r2SCAN+rVV10 run on Ta3SBr7 in Cm, monoclinic finished: mean Bader atomic volume of tantalum = 14.0 Å³, mean Bader atomic volume of sulfur = 25.2 Å³, mean Bader atomic volume of bromine = 29.7 Å³
r2SCAN meta-GGA run on CaZn4 in Cmcm, orthorhombic finished: mean Bader atomic volume of calcium = 14.6 Å³, mean Bader atomic volume of zinc = 19.6 Å³
r2SCAN+rVV10 run on FrAg2Br3 in Cmcm, orthorhombic finished: mean Bader atomic volume of francium = 44.0 Å³, mean Bader atomic volume of silver = 22.3 Å³, mean Bader atomic volume of bromine = 36.3 Å³
r2SCAN meta-GGA run on CaBi2ScO6 in R3, rhombohedral finished: mean Bader atomic volume of calcium = 11.8 Å³, mean Bader atomic volume of bismuth = 17.8 Å³, mean Bader atomic volume of scandium = 8.7 Å³, mean Bader atomic volume of oxygen = 14.8 Å³
r2SCAN+rVV10 run on C5H6AgNO3 in P21/c finished: mean Bader atomic volume of silver = 19.8 Å³, mean Bader atomic volume of carbon = 6.8 Å³, mean Bader atomic volume of oxygen = 15.3 Å³, mean Bader atomic volume of nitrogen = 13.8 Å³, mean Bader atomic volume of hydrogen = 5.4 Å³
r2SCAN meta-GGA run on Zr2CoCu in P4/mmm, tetragonal finished: mean Bader atomic volume of zirconium = 15.1 Å³, mean Bader atomic volume of cobalt = 18.9 Å³, mean Bader atomic volume of copper = 18.8 Å³
r2SCAN meta-GGA run on TlAgCd2F8 in Pmmm finished: mean Bader atomic volume of thallium = 14.5 Å³, mean Bader atomic volume of silver = 17.9 Å³, mean Bader atomic volume of cadmium = 14.1 Å³, mean Bader atomic volume of fluorine = 12.8 Å³
r2SCAN+U run on spinel CoRh2O4 finished: mean Bader atomic volume of cobalt = 11.7 Å³, mean Bader atomic volume of rhodium = 11.5 Å³, mean Bader atomic volume of oxygen = 10.7 Å³
r2SCAN meta-GGA run on Rb6Au2S in Pnnm finished: mean Bader atomic volume of rubidium = 51.0 Å³, mean Bader atomic volume of gold = 66.3 Å³, mean Bader atomic volume of sulfur = 51.9 Å³
r2SCAN meta-GGA run on Fe8Al4C in Pmm2, orthorhombic finished: mean Bader atomic volume of iron = 13.8 Å³, mean Bader atomic volume of aluminum = 8.8 Å³, mean Bader atomic volume of carbon = 10.4 Å³
r2SCAN+rVV10 run on C18H20N4O8 in P-1, triclinic finished: mean Bader atomic volume of carbon = 9.2 Å³, mean Bader atomic volume of hydrogen = 5.3 Å³, mean Bader atomic volume of oxygen = 15.6 Å³, mean Bader atomic volume of nitrogen = 11.3 Å³
r2SCAN meta-GGA run on ZnIn2O4 in Pnma, orthorhombic finished: mean Bader atomic volume of zinc = 12.1 Å³, mean Bader atomic volume of indium = 11.9 Å³, mean Bader atomic volume of oxygen = 13.5 Å³
r2SCAN meta-GGA run on Na4(O2)F5 in C2/m, monoclinic finished: mean Bader atomic volume of sodium = 8.1 Å³, mean Bader atomic volume of oxygen = 10.7 Å³, mean Bader atomic volume of fluorine = 16.2 Å³
r2SCAN meta-GGA run on YTa2Fe9 in R-3m, rhombohedral finished: mean Bader atomic volume of yttrium = 13.9 Å³, mean Bader atomic volume of tantalum = 16.0 Å³, mean Bader atomic volume of iron = 13.4 Å³
r2SCAN meta-GGA run on Ni10Ga6B in P-31m, trigonal finished: mean Bader atomic volume of nickel = 11.6 Å³, mean Bader atomic volume of gallium = 11.9 Å³, mean Bader atomic volume of boron = 7.4 Å³
r2SCAN meta-GGA run on V3Rh in Immm, orthorhombic finished: mean Bader atomic volume of vanadium = 11.4 Å³, mean Bader atomic volume of rhodium = 18.8 Å³